- Al5NbNi4 (P4/mmm): HSE elastic stiffness coefficient c33 217.1 GPa, elastic stiffness coefficient c44 123.5 GPa, Voigt-Reuss-Hill Poisson ratio ν_VRH 0.294, polycrystalline longitudinal sound velocity 6.752 km s⁻¹, polycrystalline transverse sound velocity 3.648 km s⁻¹, θ_D from the mean sound velocity 519.8 K
- RhIn2 (P4/mmm), on the lattice of CoIn2: HSE lowest Γ-point phonon frequency excluding acoustic modes (imaginary reported as negative) 103.8 cm⁻¹
- Al2CuMo3 (Amm2): HSE N(E) within ~0.2 eV of E_F 0.570 states/eV per atom
- CuLaMgP2 (P3m1): GGA-PBEsol E_f -0.92 eV per atom
- BaIrZn3 (I4mm): GGA-PBEsol lowest Γ-point phonon frequency excluding acoustic modes (imaginary reported as negative) 35.61 cm⁻¹
- Cu2TlAlSe4 (I-42m): GGA-PBEsol Hill shear modulus 22.87 GPa, VRH-averaged elastic modulus E 61.26 GPa, elastic stiffness coefficient c11 81.98 GPa, elastic stiffness coefficient c12 53.45 GPa, elastic stiffness coefficient c13 54.95 GPa, elastic stiffness coefficient c33 81.40 GPa
- Br4Cs2F2KMo (I4/mmm): HSEsol CBM effective mass 1.58 m_e
- O6SbScSr2 (C2/m): GAM (remark: doubtful) harmonic mean of the directional hole effective masses 2.111 m_e
- ordered ZnS0.6Te0.4 (C2), [010] axis strained uniaxially by -1.5%: PET-OMat-S (machine-learned potential) (remark: without LO-TO splitting) maximum zone-center phonon frequency (no LO-TO splitting) 291 cm⁻¹
- AlAs4Ga2In (P3m1): PBE0 calculated bandgap 1.74 eV
- N3TaZr2 (Immm): HSE cell volume per atom 11.4 A^3/atom
- NiTi2V2Zn (I-4m2): HSE calculated bandgap 0.00 eV
- CaIrRuSi2 (I-4m2): r²SCAN lowest Γ-point phonon frequency excluding acoustic modes (imaginary reported as negative) 162.3 cm⁻¹
- CsKIn2Cl6 (R3): r²SCAN harmonic mean of the directional hole effective masses 1.159 m_e, highest zone-center phonon frequency of the computed cell 261.1 cm⁻¹
- V3S2 (I4/mmm), at 3 GPa: HSE06+D3(BJ) N(E) within ~0.2 eV of E_F 0.345 states/eV per atom
- K2OSe5Sn2 (P1): GGA-PBEsol (remark: doubtful: it relaxed to a cell whose proportions differ from the given one's by over 8%) lowest Γ-point phonon frequency excluding acoustic modes (imaginary reported as negative) 43.59 cm⁻¹, average ε_∞ 6.169, zero-frequency electronic refractive index (directional average) 2.484
- YRhF6 (R-3): r²SCAN elastic stiffness coefficient c33 63.75 GPa, elastic stiffness coefficient c44 37.63 GPa, Voigt-Reuss-Hill Poisson ratio ν_VRH 0.087, polycrystalline longitudinal sound velocity 3.177 km s⁻¹, polycrystalline transverse sound velocity 2.137 km s⁻¹, θ_D from the mean sound velocity 283.9 K
- spinel CuGa2O4 (Fd-3m): GGA-PBEsol calculated bandgap 0.00 eV; vs lab value: CuGa2O4 (amorphous): optical gap 3.59 eV (film, as-deposited by RF sputtering, not crystallized, Tauc plot)
- SnSrZn (P63/mmc): PET-OMAD-S (machine-learned potential) E_f -0.55 eV per atom
- Pd8Ga (I4/mmm): GGA-PBEsol (remark: without LO-TO splitting) maximum zone-center phonon frequency (no LO-TO splitting) 217 cm⁻¹
- Li2Se3Sn (Imm2): GGA-PBEsol (remark: without LO-TO splitting) maximum zone-center phonon frequency (no LO-TO splitting) 362 cm⁻¹
- AlAuHf (P63/mmc): WC N(E) within ~0.2 eV of E_F 0.809 states/eV per atom, ΔE relative to F-43m -17.80 meV/atom
- HgW8 (I4/mmm), [001] axis strained uniaxially by +3.6%: r²SCAN lowest Γ-point phonon frequency excluding acoustic modes (imaginary reported as negative) 54.89 cm⁻¹
- ordered YTe0.5S0.5 (R-3m): r²SCAN phonon-limited basal-plane resistivity at 300 K 46.94 μΩ cm, phonon resistivity ρ_ph parallel to c at T = 300 K 196.4 μΩ cm, total EPC strength λ 0.278, electron mean free path at 300 K 9.055 nm
- Heusler AlCo2Ta, (001) biaxial strain, ε = -2.25%: SevenNet-0 (machine-learned potential) cell volume per atom 13.2 A^3/atom
- BiTeY2 (R-3m): SevenNet-l3i5 (machine-learned potential) lowest Γ-point phonon frequency excluding acoustic modes (imaginary reported as negative) 84.75 cm⁻¹
- InLuO7Si2 (C2): GGA-PBEsol lowest Γ-point phonon frequency excluding acoustic modes (imaginary reported as negative) 96.21 cm⁻¹, average ε_∞ 3.427, zero-frequency electronic refractive index (directional average) 1.851
- VPd2Zn (P4/mmm): GGA-PBEsol bulk resistivity at room temperature 15.0 μΩ cm
- GeInZn (P4/nmm): HSE (remark: doubtful) N(E) within ~0.2 eV of E_F 0.339 states/eV per atom
- CNVW (Pmn21), same cell size and shape as NbWCN: GGA-PBEsol N(E) within ~0.2 eV of E_F 0.153 states/eV per atom
- Ca2Co3Cu3La3Li (C2): r2SCAN+rVV10 E_f 0.13 eV per atom
- AlP (P42/mnm): HSE calculated lowest direct band-gap energy E_dir 2.599 eV; vs lab value: AlP (F-43m): smallest direct gap 3.56 eV (300 K)